First-principles data

- amorphous InGaZnO4, In atom (bonded to 6 O; 3.43 Å from the defect) at interstitial H (charge +1; as a hydroxyl; nearest metals Ga at 2.3 Å, Zn at 2.6 Å, In at 2.8 Å, In at 2.9 Å and In at 3.0 Å): r²SCAN (remark: not checked against measurements; a learned potential made the glass; includes a lasting rearrangement of the glass; without the cell's charged background, about 0.2 eV higher per unit of positive charge; with the core hole its sign may differ) In 1s XPS binding energy shift (initial-state approximation) referenced to the mean of all In sites in the defect-free film -0.04 eV, In 1s BE shift (initial state only, same atom, defective minus pristine) -0.07 eV
- amorphous In-Ga oxide (In:Ga = 3:1), In atom (with a share of the trapped electrons; neighbours O at 2.08, 2.22, 2.26 and 2.29 Å; nearest metal In at 2.88 Å; 1.91 Å from the defect) at an O vacancy (charge 0; the missing O was bonded to 3 In and 1 Ga; nearest metals In at 1.9 Å, In at 2.2 Å, In at 2.5 Å, Ga at 3.1 Å and Ga at 3.5 Å): r²SCAN (remark: not checked against measurements; a learned potential made the glass; it may ionize in a larger cell; includes a lasting rearrangement of the glass; with the core hole its sign may differ) In 1s XPS binding energy shift (initial-state approximation) referenced to the mean of all In sites in the defect-free film 0.20 eV, In 1s BE shift (initial state only, same atom, defective minus pristine) -0.41 eV
- amorphous In-Ga-Zn oxide (In:Ga:Zn = 4:1:1), In atom (bonded to 5 O and 1 H; to 6 O without the defect; 1.84 Å from the defect) at an O vacancy holding one H (charge -1; as H on metal; the missing O was bonded to 1 In and 2 Ga; nearest metals Zn at 1.7 Å, In at 1.8 Å, In at 2.3 Å, In at 2.4 Å and Ga at 3.5 Å): r²SCAN (remark: not checked against measurements; a learned potential made the glass; metals trap two of the electrons, and in HSE06 such forms are almost never as stable as charge +1; without the cell's charged background, about 0.2 eV higher per unit of positive charge; with the core hole its sign may differ) In 1s XPS binding energy shift (initial-state approximation) referenced to the mean of all In sites in the defect-free film 0.14 eV, In 1s BE shift (initial state only, same atom, defective minus pristine) -0.04 eV
- amorphous In-Ga-Zn oxide (In:Ga:Zn = 4:2:3), In atom (neighbours O at 2.01, 2.08, 2.23 and 2.31 Å; H at 1.84 Å; nearest metal Ga at 3.10 Å; 1.84 Å from the defect) at an O vacancy holding two H (charge +2; as one H on metal and a hydroxyl; the missing O was bonded to 3 In; nearest metals In at 2.0 Å, In at 2.2 Å, In at 2.2 Å, Ga at 3.0 Å and Zn at 3.1 Å): r²SCAN (remark: not checked against measurements; a learned potential made the glass; without the cell's charged background, about 0.2 eV higher per unit of positive charge; with the core hole its sign may differ) In 1s XPS binding energy shift (initial-state approximation) referenced to the mean of all In sites in the defect-free film 0.57 eV, In 1s BE shift (initial state only, same atom, defective minus pristine) 0.89 eV